one-shot HSE06 on r²SCAN+rVV10 orbitals and geometries predicts that a freestanding ($\bar{1}$01)-oriented monoclinic ZrO$_2$ (P21/c) thin film with a thickness of 8 cation layers (after adsorption of 3 NH$_3$ per 35 Å² on each of the two surfaces) (remark: not checked against measurements; the lowest empty level may be a vacuum state; some molecules are loosely bound and turn easily; sensitive to the arrangement of H; the k-mesh can miss a band edge) has an electron affinity (face with the higher vacuum level) of 1.11 eV, an electron affinity (face with the lower vacuum level) of 0.63 eV and a calculated band gap (counting any surface states) of 4.32 eV.
one-shot HSE06 on r²SCAN+rVV10 orbitals and geometries gives a freestanding (110)-oriented monoclinic Hf$_{0.5}$Zr$_{0.5}$O$_2$ (P21/c) thin film with a thickness of 8 cation layers (alternating planes of hafnium and zirconium, 2 by 1 cell, pristine surfaces) (remark: not checked against measurements; the k-mesh can miss a band edge) an electron affinity (from the bulk band edge, face with the higher vacuum level) of 1.38 eV and an electron affinity (from the bulk band edge, face with the lower vacuum level) of 1.34 eV.
one-shot HSE06 on r²SCAN+rVV10 orbitals and geometries gives a freestanding HfO$_2$ membrane with (101) faces and 5 cation layers, derived from the tetragonal P42/nmc polymorph (hkl in the 3.6 × 3.6 × 5.2 Å cell setting, O → 2 F substitution at a coverage of 4 per 45 Å² on each surface) (remark: not checked against measurements; it may have no barrier to the lower form; only metastable; the k-mesh can miss a band edge) an electron affinity (from the bulk band edge, mean of both faces) of 4.15 eV.